Relaxed structures from a DFT study of interstitial O near the interface of amorphous HfO2 on monolayer MoS2

They can include metastable forms and reference structures, such as a clean host or a free molecule. Learned potentials proposed many of the starting structures, and made any amorphous part.

A periodic cell (H8Hf46Mo16O97S32, charge -1, net moment 1 μB), relaxed in r2SCAN+rVV10:
199
Lattice="12.6898 0 0 0 10.9897 0 0 0 19.6023" pbc="T T T"
S 1.255 1.18 1.514
S 4.438 1.171 1.51
S 7.649 1.182 1.465
S 10.821 1.181 1.545
S 2.838 3.923 1.533
S 6.036 3.932 1.487
S 9.235 3.922 1.507
S 12.4 3.92 1.521
S 1.285 6.665 1.519
S 4.422 6.665 1.545
S 7.629 6.668 1.504
S 10.816 6.669 1.502
S 2.871 9.393 1.498
S 6.043 9.374 1.509
S 12.406 9.428 1.512
S 9.225 9.431 1.554
Mo 2.827 0.231 3.047
Mo 6.073 0.225 3.018
Mo 7.624 3.01 3.034
Mo 12.394 0.249 3.091
Mo 9.205 0.285 3.071
Mo 1.285 2.996 3.095
Mo 4.447 3.034 3.056
Mo 10.805 3.026 3.081
Mo 2.855 5.743 3.091
Mo 6.044 5.749 3.059
Mo 9.214 5.755 3.051
Mo 12.396 5.756 3.07
Mo 1.289 8.489 3.068
Mo 4.457 8.501 3.077
Mo 7.61 8.484 3.07
Mo 10.832 8.495 3.06
S 4.454 1.131 4.475
S 1.282 1.155 4.641
S 7.601 1.188 4.601
S 10.782 1.191 4.636
S 6.05 3.916 4.607
S 9.197 3.932 4.61
S 12.393 3.942 4.631
S 1.283 6.669 4.641
S 4.466 6.663 4.627
S 7.632 6.659 4.613
S 10.793 6.664 4.608
S 2.869 9.407 4.629
S 6.047 9.423 4.628
S 9.219 9.4 4.59
S 12.406 9.399 4.617
S 2.883 3.917 4.65
O 4.514 1.011 5.951
H 8.985 10.135 6.67
H 11.287 7.533 6.929
H 8.978 3.463 7.146
O 2.445 2.198 7.271
O 12.017 2.638 7.347
O 11.909 10.733 7.254
O 9.145 10.808 7.345
H 6.26 5.509 7.439
O 12.144 7.602 7.368
Hf 10.7 1.236 7.504
O 1.562 4.847 7.627
O 6.68 6.377 7.576
O 3.629 6.685 7.67
O 5.312 3.946 7.819
O 4.33 9.863 7.837
O 8.911 2.887 7.928
O 1.916 9.87 7.95
Hf 3.13 0.628 8.253
Hf 3.564 4.778 8.287
O 5.157 1.18 8.414
Hf 0.976 2.937 8.373
O 11.019 5.061 8.354
Hf 12.678 9.378 8.404
O 7.56 9.036 8.498
Hf 0.094 5.918 8.568
Hf 3.257 8.309 8.641
Hf 6.589 2.672 8.68
Hf 5.979 10.284 8.874
O 1.291 7.605 9.066
O 7.513 0.745 9.253
O 1.005 1.185 9.299
Hf 7.199 7.106 9.279
O 10.457 0.787 9.42
O 9.115 6.504 9.431
O 10.713 8.918 9.421
Hf 9.101 10.122 9.403
O 2.96 3.274 9.62
O 7.47 4.496 9.579
Hf 9.608 4.468 9.614
O 5.297 8.162 9.602
O 0.585 4.358 9.921
O 3.711 5.618 10.177
O 3.162 0.234 10.282
O 0.446 9.786 10.365
O 12.195 6.629 10.458
O 5.968 2.623 10.556
O 11.136 3.265 10.58
O 3.054 8.366 10.771
O 5.819 10.641 10.812
Hf 10.22 7.428 10.944
O 8.447 8.61 10.863
O 8.577 2.73 11.003
O 6.502 6.308 11.126
Hf 1.183 0.601 11.179
Hf 0.879 8.02 11.183
O 8.892 0.012 11.318
Hf 10.328 1.634 11.303
Hf 4.615 7.048 11.311
Hf 7.127 1.143 11.435
O 10.261 5.412 11.385
Hf 2.953 4.077 11.465
Hf 6.854 4.245 11.575
Hf 12.205 4.756 11.645
Hf 4.04 10.274 11.839
O 1.519 5.511 11.983
O 1.804 2.374 12.107
O 11.648 8.347 12.136
O 12.06 0.836 12.193
O 4.897 4.33 12.305
O 5.226 8.688 12.5
O 2.084 10.325 12.493
Hf 8.277 9.38 12.769
O 4.55 0.703 13.049
O 8.219 4.759 13.043
O 9.297 7.475 13
O 1.521 7.967 13.042
O 6.883 2.514 13.05
O 3.771 6.628 13.16
O 7.162 10.966 13.197
O 9.827 1.78 13.29
O 12.326 3.659 13.377
O 9.974 9.918 13.524
O 2.798 4.108 13.7
O 12.21 6.235 13.66
Hf 1.804 6.157 14.002
Hf 11.202 0.445 14.13
Hf 1.344 2.676 14.147
Hf 11.079 8.026 14.067
O 6.043 6.045 14.208
Hf 8.559 3.096 14.291
Hf 5.047 7.842 14.346
Hf 5.912 0.972 14.45
Hf 8.079 6.371 14.4
O 7.208 8.403 14.401
Hf 1.622 9.539 14.386
Hf 4.658 4.561 14.46
O 12.275 9.678 14.553
O 1.737 0.623 14.674
O 3.566 9.172 14.854
O 4.806 2.589 15.138
O 10.02 6.25 15.141
Hf 11.589 4.862 15.181
O 12.469 1.839 15.35
O 0.958 4.65 15.334
O 1.369 7.62 15.387
O 7.541 1.877 15.549
O 10.212 3.351 15.467
O 7.835 4.611 15.515
O 3.454 5.919 15.492
O 5.722 10.378 15.651
O 10.206 0.621 15.802
O 9.956 8.79 15.864
O 2.284 2.679 16.115
O 12.007 6.627 16.429
O 5.268 7.89 16.379
O 7.879 7.016 16.476
O 5.311 4.59 16.602
Hf 7.1 8.979 16.598
Hf 1.298 0.802 16.722
O 1.655 9.759 16.654
Hf 3.912 9.6 16.855
Hf 11.246 2.172 17.041
Hf 4.252 2.546 17.101
Hf 10.188 7.195 17.114
O 8.1 10.62 17.139
O 11.856 4.168 17.166
O 3.359 0.615 17.298
Hf 1.247 4.07 17.301
Hf 7.229 5.153 17.334
Hf 0.841 7.816 17.256
Hf 10.278 10.268 17.337
O 12.09 0.206 17.408
Hf 7.762 1.636 17.519
Hf 3.828 6.079 17.463
O 1.648 6.011 17.849
O 3.083 8.002 17.806
O 5.812 1.642 17.92
O 11.614 8.553 17.93
O 0.568 2.294 18.014
O 7.835 3.516 18.15
O 3.273 4.089 18.052
O 5.666 9.575 18.131
O 9.763 1.363 18.184
O 9.199 5.723 18.214
O 8.954 8.597 18.225
O 5.71 6.179 18.502
H 5.841 10.461 18.488
H 9.574 4.956 18.662
H 5.88 6.917 19.099
H 8.867 8.547 19.186

A periodic cell (H8Hf46Mo16O97S32), relaxed in HSE06+D3(BJ):
199
Lattice="12.6898 0 0 0 10.9897 0 0 0 19.6023" pbc="T T T"
S 1.545 1.47 1.495
S 4.71 1.457 1.492
S 7.87 1.483 1.489
S 11.067 1.491 1.504
S 3.129 4.238 1.549
S 6.323 4.246 1.483
S 9.49 4.216 1.498
S 12.647 4.223 1.495
S 1.537 6.992 1.489
S 4.716 7.026 1.536
S 7.874 6.976 1.497
S 11.067 6.958 1.473
S 3.144 9.735 1.513
S 6.298 9.733 1.526
S 9.481 9.743 1.49
S 12.667 9.73 1.468
Mo 6.296 0.569 3.048
Mo 9.466 0.573 3.02
Mo 12.649 0.552 3.029
Mo 1.514 3.29 3.049
Mo 4.768 3.293 3.01
Mo 7.893 3.322 3.022
Mo 11.067 3.319 3.048
Mo 3.133 6.117 3.042
Mo 6.298 6.068 3.044
Mo 9.471 6.058 3.016
Mo 12.655 6.057 3.028
Mo 1.543 8.811 3.029
Mo 7.889 8.808 3.03
Mo 11.08 8.803 2.995
Mo 3.123 0.575 3.051
Mo 4.724 8.827 3.073
S 3.184 4.238 4.45
S 11.052 6.978 4.534
S 9.496 9.706 4.52
S 12.649 9.706 4.549
S 1.514 1.462 4.573
S 4.717 1.492 4.585
S 7.888 1.494 4.567
S 11.038 1.466 4.568
S 6.317 4.228 4.569
S 9.472 4.239 4.571
S 12.643 4.238 4.586
S 1.535 6.989 4.582
S 4.724 6.989 4.602
S 7.895 6.979 4.569
S 3.114 9.733 4.591
S 6.324 9.732 4.599
O 3.365 4.242 5.908
H 9.015 10.071 6.687
H 11.206 7.376 7.02
O 2.327 1.882 7.202
H 8.981 3.378 7.18
O 11.996 2.525 7.345
O 11.821 10.592 7.278
O 9.076 10.764 7.347
O 12.083 7.451 7.402
H 6.288 5.391 7.463
O 6.691 6.271 7.543
Hf 10.676 1.141 7.568
O 3.545 6.633 7.555
O 1.441 4.721 7.655
O 5.329 3.879 7.822
O 8.895 2.772 7.927
O 4.229 9.738 7.862
O 1.834 9.711 7.993
Hf 3.53 4.718 8.093
Hf 3.011 0.442 8.336
O 5.095 1.046 8.255
Hf 0.984 2.793 8.34
O 10.977 4.918 8.42
Hf 12.595 9.239 8.449
O 7.482 8.958 8.493
Hf 0.03 5.786 8.613
Hf 6.519 2.559 8.671
Hf 3.192 8.149 8.682
Hf 5.899 10.189 8.865
O 1.218 7.468 9.103
O 7.429 0.635 9.264
O 0.964 1.073 9.338
Hf 7.123 7.032 9.264
O 9.03 6.38 9.449
O 10.622 8.807 9.419
Hf 9.024 10.03 9.419
O 10.406 0.678 9.457
O 2.938 3.179 9.452
O 7.417 4.337 9.585
O 5.205 8.006 9.593
Hf 9.529 4.355 9.662
O 0.648 4.194 10.046
O 3.536 5.576 10.043
O 3.088 0.106 10.335
O 0.373 9.643 10.395
O 5.876 2.502 10.535
O 12.094 6.501 10.467
O 11.067 3.169 10.618
O 2.987 8.216 10.829
O 5.726 10.535 10.796
Hf 10.129 7.319 10.95
O 8.373 8.516 10.856
O 8.503 2.608 11.035
O 6.438 6.191 11.072
Hf 1.098 0.462 11.222
Hf 0.813 7.857 11.22
Hf 10.251 1.535 11.34
Hf 2.675 4.015 11.27
Hf 4.522 6.811 11.334
O 8.813 10.9 11.324
Hf 7.036 1.04 11.435
O 10.168 5.307 11.419
Hf 6.731 4.142 11.551
Hf 12.104 4.667 11.684
Hf 3.968 10.094 11.849
O 1.399 5.547 11.963
O 1.699 2.276 12.069
O 11.558 8.217 12.14
O 11.976 0.725 12.227
O 4.739 4.405 12.163
O 5.18 8.516 12.46
O 2.023 10.216 12.522
Hf 8.196 9.287 12.769
O 6.748 2.434 13.034
O 8.089 4.666 13.036
O 9.2 7.384 13
O 4.476 0.526 13.06
O 1.411 7.887 13.086
O 3.675 6.551 13.229
O 7.086 10.88 13.195
O 9.745 1.676 13.313
O 12.247 3.57 13.384
O 9.89 9.813 13.537
O 2.667 4.04 13.599
O 12.112 6.132 13.682
Hf 1.697 6.066 14.012
Hf 1.261 2.588 14.129
Hf 10.984 7.94 14.063
Hf 11.119 0.339 14.159
O 5.946 5.955 14.202
Hf 8.467 3.01 14.271
Hf 4.984 7.771 14.332
Hf 5.814 0.881 14.436
Hf 4.519 4.494 14.371
Hf 7.988 6.273 14.4
O 7.134 8.314 14.405
Hf 1.54 9.444 14.41
O 12.187 9.575 14.562
O 1.633 0.529 14.675
O 3.495 9.084 14.853
O 4.704 2.525 15.075
O 9.935 6.185 15.149
Hf 11.495 4.774 15.202
O 0.859 4.54 15.329
O 12.382 1.75 15.351
O 1.292 7.52 15.414
O 7.459 1.784 15.52
O 10.118 3.268 15.457
O 7.768 4.527 15.512
O 3.316 5.733 15.507
O 5.653 10.285 15.665
O 10.123 0.527 15.832
O 9.875 8.712 15.903
O 2.204 2.589 16.095
O 5.179 7.795 16.37
O 11.923 6.513 16.469
O 7.777 6.929 16.485
O 5.224 4.486 16.598
Hf 7.013 8.897 16.589
Hf 1.231 0.713 16.717
O 1.588 9.667 16.666
Hf 3.832 9.494 16.856
Hf 11.171 2.068 17.04
Hf 4.181 2.476 17.055
Hf 10.109 7.114 17.122
O 11.771 4.055 17.174
O 8.016 10.518 17.187
O 3.292 0.527 17.277
Hf 1.163 3.971 17.291
Hf 7.133 5.056 17.318
Hf 0.765 7.709 17.273
O 12.017 0.119 17.422
Hf 3.734 5.957 17.445
Hf 10.205 10.18 17.377
Hf 7.695 1.549 17.483
O 3.003 7.891 17.813
O 5.747 1.578 17.875
O 1.565 5.901 17.88
O 0.503 2.199 18.014
O 11.553 8.46 17.951
O 7.773 3.428 18.136
O 3.185 3.974 18.055
O 9.69 1.265 18.202
O 9.104 5.655 18.232
O 5.587 9.435 18.152
O 8.907 8.506 18.279
O 5.605 6.075 18.514
H 5.78 10.31 18.508
H 9.48 4.856 18.607
H 5.76 6.911 18.961
H 8.77 8.306 19.206

A periodic cell (H8Hf46Mo16O97S32, charge -2), relaxed in HSE06+D3(BJ):
199
Lattice="12.6898 0 0 0 10.9897 0 0 0 19.6023" pbc="T T T"
S 7.72 1.296 1.5
S 10.932 1.308 1.536
S 6.129 4.046 1.531
S 9.331 4.036 1.518
S 12.515 4.041 1.535
S 1.405 6.794 1.542
S 7.72 6.794 1.523
S 10.92 6.783 1.509
S 9.331 9.548 1.541
S 12.521 9.549 1.519
S 1.4 1.298 1.553
S 4.545 1.304 1.552
S 2.971 4.043 1.575
S 4.535 6.809 1.58
S 6.138 9.536 1.559
S 2.99 9.553 1.553
Mo 9.319 0.394 3.039
Mo 7.732 3.127 3.046
Mo 9.317 5.874 3.041
Mo 10.931 8.619 3.042
Mo 2.972 0.386 3.1
Mo 6.151 0.384 3.068
Mo 12.5 0.377 3.078
Mo 1.389 3.124 3.102
Mo 4.566 3.133 3.093
Mo 10.914 3.141 3.068
Mo 2.972 5.877 3.102
Mo 6.146 5.876 3.07
Mo 12.502 5.877 3.063
Mo 1.399 8.625 3.072
Mo 4.563 8.632 3.106
Mo 7.732 8.619 3.068
S 1.37 1.285 4.629
S 4.575 1.299 4.629
S 7.746 1.294 4.572
S 10.886 1.304 4.599
S 2.983 4.043 4.642
S 6.169 4.048 4.605
S 9.31 4.051 4.592
S 12.486 4.064 4.613
S 1.383 6.796 4.622
S 4.575 6.787 4.632
S 7.745 6.787 4.596
S 10.894 6.787 4.574
S 2.968 9.538 4.635
S 6.166 9.548 4.628
S 9.337 9.535 4.564
S 12.502 9.526 4.59
H 9.226 10.211 6.695
O 7.383 2.65 6.894
H 11.346 7.448 6.895
O 2.466 2.039 7.215
O 12.194 2.535 7.2
H 8.321 2.71 7.181
O 11.872 10.651 7.223
O 12.202 7.569 7.312
H 6.227 5.512 7.369
O 9.191 10.879 7.383
O 6.643 6.372 7.523
O 1.54 4.828 7.568
O 3.534 6.767 7.61
Hf 10.748 1.312 7.663
O 5.088 4.068 7.734
O 4.256 9.837 7.831
O 1.848 9.815 7.987
O 9.556 2.821 8.192
Hf 3.015 0.536 8.335
O 5.033 1.102 8.303
Hf 1.043 2.91 8.301
Hf 3.457 4.913 8.317
O 11.036 5.155 8.334
Hf 12.567 9.345 8.4
Hf 6.286 2.711 8.506
O 7.527 9.02 8.468
Hf 0.092 5.902 8.589
Hf 3.193 8.316 8.681
Hf 5.94 10.256 8.857
O 1.258 7.587 9.132
Hf 7.173 7.096 9.224
O 7.451 0.646 9.289
O 1.009 1.193 9.31
O 9.034 6.426 9.413
O 10.657 8.796 9.371
Hf 9.083 10.093 9.406
O 10.587 0.598 9.541
O 7.456 4.321 9.501
Hf 9.608 4.338 9.479
O 2.949 3.294 9.589
O 5.258 8.129 9.588
O 0.556 4.313 9.876
O 3.594 5.662 10.211
O 3.087 0.214 10.354
O 0.368 9.785 10.37
O 12.19 6.583 10.494
O 5.908 2.559 10.576
O 11.128 3.188 10.598
O 3.037 8.364 10.813
O 8.415 8.554 10.842
O 5.693 10.603 10.783
Hf 10.168 7.319 10.9
O 6.454 6.217 11.022
O 8.535 2.664 11.115
Hf 1.112 0.571 11.194
Hf 0.817 8.035 11.197
Hf 10.273 1.586 11.325
Hf 4.61 7.019 11.309
O 8.858 10.939 11.325
Hf 7.061 1.093 11.368
O 10.248 5.344 11.369
Hf 2.927 4.03 11.463
Hf 6.849 4.15 11.493
Hf 12.168 4.691 11.612
Hf 3.973 10.215 11.869
O 1.478 5.408 12.011
O 1.762 2.344 12.109
O 11.576 8.3 12.121
O 12.025 0.815 12.252
O 4.868 4.31 12.285
O 5.208 8.636 12.502
O 1.992 10.265 12.497
Hf 8.247 9.337 12.741
O 8.152 4.716 13.044
O 9.24 7.423 12.989
O 1.479 7.905 13.048
O 4.453 0.623 13.111
O 6.824 2.444 13.073
O 7.075 10.889 13.135
O 3.743 6.588 13.161
O 9.798 1.709 13.329
O 12.286 3.633 13.391
O 9.922 9.866 13.546
O 2.779 4.044 13.704
O 12.182 6.211 13.701
Hf 1.767 6.098 13.992
Hf 11.023 7.979 14.036
Hf 11.163 0.384 14.145
Hf 1.293 2.635 14.14
O 6.009 6.012 14.214
Hf 8.516 3.046 14.256
Hf 5.013 7.795 14.34
Hf 5.886 0.93 14.411
Hf 4.637 4.509 14.423
Hf 8.044 6.317 14.394
O 7.178 8.358 14.403
Hf 1.574 9.478 14.393
O 12.232 9.608 14.548
O 1.673 0.561 14.682
O 3.531 9.126 14.849
O 4.787 2.549 15.136
O 9.993 6.228 15.146
Hf 11.556 4.818 15.18
O 0.927 4.588 15.332
O 12.431 1.791 15.358
O 1.338 7.561 15.395
O 7.521 1.822 15.54
O 10.171 3.316 15.461
O 7.812 4.567 15.514
O 3.425 5.852 15.482
O 5.706 10.336 15.655
O 10.178 0.57 15.831
O 9.937 8.751 15.895
O 2.249 2.615 16.11
O 5.23 7.85 16.374
O 11.982 6.537 16.488
O 7.836 6.978 16.488
O 5.283 4.545 16.605
Hf 7.057 8.946 16.57
Hf 1.269 0.749 16.719
O 1.629 9.704 16.66
Hf 3.879 9.541 16.849
Hf 11.213 2.117 17.034
Hf 4.227 2.488 17.084
Hf 10.171 7.153 17.119
O 11.83 4.094 17.164
O 8.069 10.556 17.186
O 3.331 0.561 17.296
Hf 1.216 4.007 17.293
Hf 7.197 5.106 17.322
Hf 0.818 7.746 17.257
O 12.063 0.162 17.425
Hf 3.795 6.01 17.442
Hf 10.256 10.218 17.36
Hf 7.741 1.589 17.499
O 3.054 7.94 17.807
O 5.792 1.603 17.915
O 1.634 5.942 17.862
O 11.616 8.503 17.938
O 0.549 2.239 18.02
O 3.244 4.021 18.041
O 7.809 3.47 18.142
O 5.629 9.515 18.137
O 9.732 1.318 18.197
O 9.168 5.686 18.225
O 8.982 8.546 18.273
O 5.664 6.119 18.515
H 5.811 10.402 18.47
H 9.537 4.897 18.626
H 5.826 6.902 19.044
H 8.885 8.439 19.22

A periodic cell (H8Hf46Mo16O97S32, charge -2), relaxed in HSE06+D3(BJ):
199
Lattice="12.6898 0 0 0 10.9897 0 0 0 19.6023" pbc="T T T"
S 1.599 1.41 1.501
S 4.744 1.417 1.53
S 7.901 1.408 1.457
S 11.132 1.418 1.462
S 9.518 4.141 1.48
S 0.027 4.15 1.493
S 6.318 4.161 1.518
S 1.604 6.894 1.521
S 7.901 6.895 1.5
S 11.114 6.877 1.469
S 0.032 9.643 1.47
S 3.188 9.648 1.521
S 9.527 9.642 1.474
S 6.331 9.651 1.536
S 3.178 4.164 1.556
S 4.731 6.926 1.58
Mo 0.001 0.483 3.015
Mo 6.354 0.496 3.048
Mo 9.525 0.497 2.961
Mo 7.929 3.233 3.015
Mo 11.109 3.24 3.015
Mo 0.004 5.978 3.032
Mo 9.51 5.978 3.006
Mo 1.591 8.73 3.042
Mo 7.933 8.729 3.03
Mo 11.125 8.722 2.991
Mo 3.156 0.487 3.055
Mo 1.585 3.23 3.062
Mo 4.76 3.244 3.077
Mo 3.165 5.988 3.094
Mo 6.339 5.987 3.062
Mo 4.758 8.746 3.091
S 7.988 1.397 4.525
S 11.075 1.401 4.535
S 11.084 6.896 4.53
S 12.684 9.642 4.548
S 9.544 9.653 4.509
S 1.55 1.386 4.576
S 4.744 1.392 4.577
S 3.167 4.146 4.625
S 9.517 4.15 4.553
S 6.371 4.152 4.59
S 12.673 4.153 4.574
S 1.562 6.907 4.601
S 4.767 6.903 4.628
S 7.948 6.901 4.573
S 3.151 9.652 4.606
S 6.375 9.661 4.603
H 5.902 1.736 6.487
O 6.783 2.083 6.65
H 9.233 10.153 6.729
H 11.28 7.486 6.93
O 2.404 2.074 7.237
O 11.956 2.586 7.346
O 12.142 7.614 7.333
O 11.688 10.751 7.278
O 9.047 10.83 7.383
H 6.192 5.476 7.47
O 6.653 6.333 7.523
O 1.509 4.801 7.61
Hf 10.47 1.382 7.692
O 3.519 6.664 7.679
O 4.205 9.838 7.838
O 5.255 4.019 7.965
O 1.799 9.848 7.973
O 9.031 2.809 8.224
Hf 0.928 2.903 8.317
O 10.991 5.141 8.28
Hf 3.023 0.591 8.372
O 5.026 1.106 8.396
Hf 3.514 4.766 8.352
Hf 12.52 9.429 8.364
O 7.463 8.994 8.521
Hf 6.696 2.66 8.565
Hf 0.069 5.906 8.579
Hf 3.144 8.284 8.645
Hf 5.878 10.264 8.869
O 1.208 7.594 9.116
O 7.421 0.648 9.324
O 0.946 1.188 9.324
Hf 7.123 7.05 9.251
O 9.032 6.473 9.384
O 10.614 8.832 9.399
Hf 9.01 10.06 9.439
O 10.419 0.665 9.539
Hf 9.576 4.4 9.456
O 2.856 3.227 9.624
O 7.459 4.438 9.585
O 5.193 8.085 9.577
O 0.448 4.296 9.865
O 3.585 5.562 10.242
O 0.292 9.797 10.35
O 3.028 0.211 10.382
O 5.921 2.555 10.544
O 12.155 6.578 10.496
O 11.016 3.188 10.57
O 2.974 8.348 10.777
O 5.648 10.564 10.808
Hf 10.134 7.336 10.911
O 8.371 8.532 10.876
O 6.391 6.219 11.083
Hf 1.05 0.56 11.196
O 8.444 2.633 11.167
Hf 0.767 8.057 11.175
O 10.186 5.35 11.344
Hf 4.538 7.008 11.286
Hf 6.984 1.069 11.428
Hf 10.186 1.59 11.359
O 8.783 10.918 11.365
Hf 2.9 3.973 11.496
Hf 6.792 4.141 11.535
Hf 12.106 4.677 11.613
Hf 3.912 10.196 11.882
O 1.422 5.321 12.021
O 1.705 2.302 12.136
O 11.533 8.293 12.138
O 11.95 0.798 12.255
O 4.826 4.214 12.335
O 5.115 8.603 12.522
O 1.915 10.21 12.485
Hf 8.188 9.306 12.772
O 9.188 7.395 13.013
O 1.424 7.855 13.029
O 4.402 0.601 13.12
O 6.75 2.407 13.118
O 8.115 4.676 13.072
O 3.678 6.526 13.135
O 7.01 10.849 13.187
O 9.73 1.677 13.363
O 12.207 3.591 13.386
O 9.866 9.83 13.568
O 2.724 3.995 13.734
O 12.109 6.164 13.683
Hf 1.711 6.054 13.98
Hf 10.967 7.941 14.051
Hf 11.105 0.347 14.156
Hf 1.223 2.597 14.151
O 5.949 5.956 14.223
Hf 8.448 3.006 14.291
Hf 4.927 7.723 14.341
Hf 4.582 4.448 14.444
Hf 7.98 6.282 14.408
O 7.1 8.315 14.414
Hf 1.513 9.431 14.386
Hf 5.819 0.887 14.453
O 12.174 9.57 14.566
O 1.603 0.518 14.684
O 3.47 9.09 14.854
O 4.713 2.495 15.171
Hf 11.49 4.777 15.176
O 9.925 6.181 15.158
O 0.86 4.549 15.332
O 12.364 1.755 15.37
O 1.278 7.52 15.382
O 10.105 3.277 15.484
O 7.74 4.528 15.534
O 3.38 5.837 15.471
O 7.452 1.78 15.577
O 5.628 10.309 15.707
O 10.118 0.526 15.846
O 9.863 8.711 15.909
O 2.175 2.571 16.124
O 5.161 7.808 16.372
O 11.919 6.513 16.463
O 7.767 6.935 16.499
O 5.213 4.499 16.623
Hf 6.989 8.898 16.581
Hf 1.199 0.706 16.724
O 1.569 9.662 16.659
Hf 3.816 9.501 16.855
Hf 11.146 2.079 17.048
Hf 4.152 2.443 17.112
Hf 10.108 7.112 17.122
O 11.761 4.065 17.17
Hf 0.754 7.711 17.247
O 7.999 10.511 17.209
O 3.259 0.518 17.318
Hf 1.142 3.968 17.299
Hf 7.13 5.064 17.338
O 12 0.118 17.437
Hf 3.726 5.973 17.439
Hf 10.189 10.178 17.379
Hf 7.67 1.543 17.533
O 2.988 7.899 17.81
O 5.723 1.577 17.948
O 1.562 5.907 17.853
O 11.554 8.459 17.943
O 0.473 2.2 18.027
O 3.166 3.986 18.049
O 9.672 1.269 18.214
O 7.757 3.431 18.156
O 9.103 5.652 18.233
O 5.566 9.414 18.166
O 8.915 8.498 18.286
O 5.592 6.093 18.514
H 9.478 4.863 18.631
H 5.766 10.273 18.554
H 5.739 6.913 18.991
H 8.791 8.32 19.218
